Calculated properties

Formula, Symmetry, Theory, Distance to the convex hull [meV per atom], Atomization energy per atom [eV/atom], Calculated density [g/cm³], Formation energy E_f calculated with spin–orbit coupling (SOC) [eV/atom]
C₂₆H₂₂Cl₂IrN₆, P-1, r2SCAN+rVV10, 247, 5.12, 1.89, -0.016